Simulation summary

Crystal, Symmetry, Method, Result
NbKO₂F₂, No. 11, r²SCAN + SOC, r2SCAN-calculated gap including spin-orbit effects 3.24 eV
In₂CuNi₃Zr₂, No. 156, r²SCAN, ε2 at 0.5 eV excluding the intraband (Drude) term 45; ε2 at 0.75 eV excluding the intraband (Drude) term 41; ε2 at 1 eV excluding the intraband (Drude) term 23; ε2 at 1.25 eV excluding the intraband (Drude) term 17; ε2 at 1.5 eV excluding the intraband (Drude) term 12; ε2 at 2 eV excluding the intraband (Drude) term 18